With DFT (LDA), we obtain for In4NAs3 (P3m1) (+1% uniaxial strain along [0001]) a density of states within about 0.2 eV of the Fermi level of 0.112 states/eV per atom.
Calculations on cubic LiTaRuSi (F$\bar{4}$3m) with DFT (LDA) yield a hole mass (harmonic mean over directions) of 0.606 m_e, a shear modulus (Hill average) of 100.7 GPa, a Young's modulus (Hill average) of 260.5 GPa, an elastic constant C11 of 290.4 GPa and an elastic constant C12 of 169.3 GPa.
With DFT-PBEsol, we obtain for trigonal BaLuP$_{2}$O$_{8}$ (P$\bar{3}$m1) an energy of formation of -2.73 eV per atom.
With PET-OMat-S (machine-learned potential), we obtain for rhombohedral CaNiSi$_{2}$ (R$\bar{3}$m) (remark: without LO-TO splitting) a top optical phonon of 327 cm⁻¹.